Relaxed structures from a DFT study of the etch step (*N)2SiF2 + HF(g) → (*N)SiF3 + *NH (HF breaking the Si-N back bond, with a neighbouring group of the surface as the proton's relay; once the site has reacted with 1 HF) on amorphous Si3N4 with 4.3 NH2 and 4.3 NH per nm²

They can include metastable forms, forms that only their symmetry keeps from distorting, and reference structures, such as a clean host or a free molecule. Many lattices were held, and may come from another functional. Learned potentials proposed many of the starting structures, and made any amorphous part.

A slab (3 F, 28 H, 45 N and 31 Si atoms), relaxed in r2SCAN+rVV10 with the first 39 atoms held:
107
Lattice="10.7284 0 0 0.5929 10.8538 0 0 0 25" pbc="T T F"
H 2.188 4.547 6
H 5.754 2.33 6.18
H 10.494 4.261 6.169
H 3.997 7.335 6.398
H 6.981 8.052 6.418
H 3.483 2.948 6.589
H 6.258 10.457 6.727
H 5.228 4.859 6.786
Si 1.007 4.577 6.898
H 1.956 8.568 7.009
H 10.335 1.802 7.179
N 3.734 6.919 7.282
Si 5.192 1.868 7.478
N 3.711 2.662 7.536
N 8.811 6.255 7.483
H 2.967 10.382 7.474
N 5.474 0.144 7.553
H 8.732 0.884 7.606
H 11.187 8.916 7.608
N 0.959 6.191 7.706
Si 7.428 7.49 7.714
N 8.138 0.096 7.828
Si 4.791 5.75 7.882
Si 2.231 7.385 7.867
N 10.335 8.554 8.019
N 1.193 3.546 8.275
Si 10.277 6.88 8.401
N 3.258 10.443 8.433
Si 10.619 2.415 8.501
N 6.178 6.616 8.522
Si 6.697 0.455 8.707
N 6.376 2.136 8.839
Si 2.889 3.427 8.774
Si 9.291 9.658 8.783
Si 8.696 4.95 8.914
N 7.897 8.588 8.904
N 9.094 3.269 8.985
N 3.942 4.813 9.137
N 2.371 7.853 9.543
Si 2.261 0.791 9.615
N 0.543 1.142 9.554
Si 3.493 9.257 9.634
Si 7.484 3.035 9.838
N 9.811 5.967 9.783
N 7.277 4.744 9.891
N 3.041 2.275 10.021
N 4.99 8.64 10.02
Si 6.65 8.921 10.046
Si 6.456 6.22 10.223
N 7.111 10.536 10.341
N 9.649 10.544 10.308
Si 3.976 5.113 10.813
N 3.424 10.56 10.802
Si 10.54 0.259 10.89
H 0.267 3.687 11.031
Si 1.984 7.092 11.137
N 7.065 7.606 11.097
N 5.05 6.295 11.245
N 2.394 5.382 11.418
N 7.732 2.436 11.462
Si 10.02 5.747 11.455
Si 8.432 10.344 11.507
Si 3.69 2.453 11.612
N 4.69 3.783 11.553
Si 4.728 7.95 11.639
N 0.967 9.678 11.6
N 10.281 4.04 11.664
N 0.391 7.047 11.748
N 4.747 1.248 12.2
N 10.527 1.38 12.243
Si 9.353 2.697 12.225
N 3.053 8.03 12.154
Si 4.375 10.703 12.256
H 5.156 4.018 12.427
Si 10.64 8.567 12.419
N 8.969 8.885 12.359
N 8.731 6.044 12.519
Si 6.422 1.757 12.564
Si 7.928 7.528 12.568
N 5.288 9.292 12.607
N 2.342 2.784 12.704
Si 2.135 9.392 12.843
N 7.401 0.396 12.903
Si 2.227 4.496 12.914
Si 1.308 1.475 13.23
N 2.34 0.019 13.294
H 8.604 5.505 13.38
H 5.574 9.074 13.556
H 7.874 10.666 13.72
F 0.996 4.908 13.827
N 6.15 2.791 13.886
F 3.434 4.935 13.873
N 0.863 8.814 13.872
N 9.043 2.945 13.971
N 7.053 7.573 14.051
H 6.68 3.599 14.217
H 8.47 2.172 14.315
H 5.243 2.745 14.327
H 9.965 2.836 14.446
H 8.515 3.889 14.368
H 7.026 6.66 14.511
H 0.98 8.103 14.581
H 7.391 8.249 14.726
N 0.778 1.876 14.83
F 7.8 4.863 14.812
H 0.375 1.085 15.324
H 1.504 2.271 15.417

A slab (2 F, 27 H, 45 N and 31 Si atoms), relaxed in r2SCAN+rVV10 with the first 39 atoms held:
105
Lattice="10.7284 0 0 0.5929 10.8538 0 0 0 25" pbc="T T F"
H 2.188 4.547 6
H 5.754 2.33 6.18
H 10.494 4.261 6.169
H 3.997 7.335 6.398
H 6.981 8.052 6.418
H 3.483 2.948 6.589
H 6.258 10.457 6.727
H 5.228 4.859 6.786
Si 1.007 4.577 6.898
H 1.956 8.568 7.009
H 10.335 1.802 7.179
N 3.734 6.919 7.282
Si 5.192 1.868 7.478
N 3.711 2.662 7.536
N 8.811 6.255 7.483
H 2.967 10.382 7.474
N 5.474 0.144 7.553
H 8.732 0.884 7.606
H 11.187 8.916 7.608
N 0.959 6.191 7.706
Si 7.428 7.49 7.714
N 8.138 0.096 7.828
Si 4.791 5.75 7.882
Si 2.231 7.385 7.867
N 10.335 8.554 8.019
N 1.193 3.546 8.275
Si 10.277 6.88 8.401
N 3.258 10.443 8.433
Si 10.619 2.415 8.501
N 6.178 6.616 8.522
Si 6.697 0.455 8.707
N 6.376 2.136 8.839
Si 2.889 3.427 8.774
Si 9.291 9.658 8.783
Si 8.696 4.95 8.914
N 7.897 8.588 8.904
N 9.094 3.269 8.985
N 3.942 4.813 9.137
N 2.371 7.853 9.543
Si 2.258 0.79 9.62
N 0.539 1.144 9.56
Si 3.496 9.258 9.629
Si 7.488 3.028 9.843
N 9.808 5.972 9.779
N 7.28 4.742 9.9
N 3.039 2.275 10.022
N 4.991 8.624 10.003
Si 6.65 8.92 10.048
Si 6.454 6.214 10.219
N 7.111 10.531 10.346
N 9.651 10.527 10.315
Si 3.977 5.114 10.813
N 3.434 10.557 10.801
Si 10.529 0.273 10.905
H 0.24 3.687 10.94
Si 1.989 7.094 11.132
N 7.073 7.596 11.101
N 5.053 6.297 11.258
N 7.736 2.411 11.45
N 2.398 5.387 11.417
Si 10.049 5.74 11.443
N 4.688 3.782 11.547
Si 8.436 10.331 11.515
Si 3.686 2.453 11.617
N 10.308 4.041 11.627
Si 4.713 7.959 11.627
N 0.968 9.693 11.614
N 0.398 7.053 11.734
N 3.05 8.036 12.15
N 4.75 1.255 12.213
N 10.511 1.392 12.255
Si 9.353 2.736 12.264
Si 4.373 10.71 12.263
H 5.175 4.006 12.41
Si 10.657 8.565 12.42
N 8.982 8.862 12.375
Si 6.439 1.74 12.547
N 8.782 6.04 12.551
Si 7.947 7.507 12.554
N 5.27 9.291 12.596
N 2.341 2.785 12.709
N 7.391 0.369 12.909
Si 2.219 4.495 12.909
Si 2.14 9.404 12.851
Si 1.282 1.488 13.244
H 8.596 5.305 13.23
N 2.339 0.033 13.295
H 5.82 9.154 13.439
H 7.904 10.662 13.746
N 6.187 2.818 13.85
F 1 4.952 13.818
N 8.991 3.255 13.874
F 3.435 4.94 13.868
N 0.878 8.794 13.876
N 7.032 7.648 14.025
H 6.857 3.512 14.141
H 6.307 6.957 14.188
H 5.299 2.867 14.323
H 8.518 2.557 14.438
H 9.869 3.46 14.351
H 1.018 8.058 14.556
N 0.757 1.899 14.829
H 7.614 7.697 14.854
H 10.773 1.285 15.206
H 1.506 1.976 15.507
